Computed values

When LiO (P63/mmc) at ambient pressure is measured, the density is 2.31 g/cm³. Calculations on LiO (C2/m, #12) (under 1.5 GPa pressure) with PBEsol yield an a-axis length of 5.594 Å, a b of 3.473 Å, a lattice parameter c of 3.867 Å, a crystal density of 2.202 g cm⁻³, a nearest-neighbor distance averaged over all atoms of 1.723 Å and a shortest bond length from Li to its first coordination sphere of 1.942 Å.

With r2SCAN, we obtain for BaSnZnSb<sub>2</sub> (Cmc2<sub>1</sub>, #36) (under 3 GPa pressure) an a-axis length of 4.711 Å, a b of 17.38 Å, a lattice parameter c of 7.206 Å, a crystal density of 6.360 g cm⁻³, a nearest-neighbor distance averaged over all atoms of 2.920 Å and a shortest bond length from Sn to its first coordination sphere of 2.937 Å.

Calculations on LiTi<sub>2</sub>C (Cm, #8) with PBEsol yield an a-axis length of 5.245 Å, a b of 3.030 Å, a lattice parameter c of 7.706 Å, a crystal density of 3.195 g cm⁻³, a nearest-neighbor distance averaged over all atoms of 2.319 Å and an average bond length from Li to its 12 closest atoms of 3.090 Å.

Calculations on TiPtSi (F-43m) (at 3 GPa) with r2SCAN yield an a-axis length of 5.839 Å, a crystal density of 9.043 g cm⁻³, a nearest-neighbor distance averaged over all atoms of 2.528 Å, a shortest bond length from Si to its first coordination sphere of 2.528 Å, a longest Si–X distance (X = first-shell neighbor) of 2.528 Å and a dilatation ΔV/V of -1.591 %.

Experiment gives BaTa2O6 (hexagonal, P6/mmm) a density of 7.65 g/cm³ (experimental density). Calculations on BaTa<sub>2</sub>O<sub>6</sub> (P4/mmm, #123) with r2SCAN yield an a-axis length of 3.966 Å, a lattice parameter c of 8.085 Å, a crystal density of 7.771 g cm⁻³ and a nearest-neighbor distance averaged over all atoms of 2.067 Å.

With r2SCAN, we obtain for GeSiC (P3m1) (at 3 GPa) an a-axis length of 3.310 Å, a lattice parameter c of 8.649 Å, a crystal density of 4.561 g cm⁻³, a nearest-neighbor distance averaged over all atoms of 1.952 Å, a shortest bond length from Si to its first coordination sphere of 1.888 Å and a longest Si–X distance (X = first-shell neighbor) of 1.990 Å.

Calculations on SnGeSe<sub>3</sub> (R-3, #148) with PBEsol yield an a-axis length of 6.634 Å, a lattice parameter c of 19.24 Å, a crystal density of 5.820 g cm⁻³, a nearest-neighbor distance averaged over all atoms of 2.619 Å and an average bond length from Ge to its 6 closest atoms of 2.655 Å.

When SnS (GeS type, Pnma) is measured, the density is 5.19 g/cm³ (X-ray density, X-ray diffraction). Calculations on SnS (P2<sub>1</sub>/m, #11) with r²SCAN+rVV10 yield an a-axis length of 4.264 Å, a b of 4.011 Å, a lattice parameter c of 5.966 Å, a crystal density of 5.168 g cm⁻³, a nearest-neighbor distance averaged over all atoms of 2.626 Å and an average bond length from S to its 3 closest atoms of 2.667 Å.

Experimentally, PbO2 (P42/mnm) has a density of 9.38 g/cm³ (298 K). With HSE06, we obtain for PbO<sub>2</sub> (I4/m, #87) an a-axis length of 11.17 Å, a lattice parameter c of 3.349 Å, a crystal density of 7.608 g cm⁻³ and a nearest-neighbor distance averaged over all atoms of 2.153 Å.

Calculations on Sc<sub>3</sub>Ni<sub>2</sub>Ga (P4/mmm, #123) with r2SCAN yield an a-axis length of 3.184 Å, a lattice parameter c of 9.850 Å, a crystal density of 5.354 g cm⁻³ and a nearest-neighbor distance averaged over all atoms of 2.745 Å.

With r2SCAN, we obtain for MgZnGaAl<sub>2</sub> (I4mm, #107) an a-axis length of 3.988 Å, a lattice parameter c of 11.30 Å, a crystal density of 3.945 g cm⁻³ and a nearest-neighbor distance averaged over all atoms of 2.581 Å.

With PBEsol, we obtain for Pb<sub>2</sub>Se<sub>3</sub>S (Fmm2, #42) an a-axis length of 7.658 Å, a b of 8.904 Å, a lattice parameter c of 8.930 Å, a crystal density of 7.454 g cm⁻³ and a nearest-neighbor distance averaged over all atoms of 2.577 Å.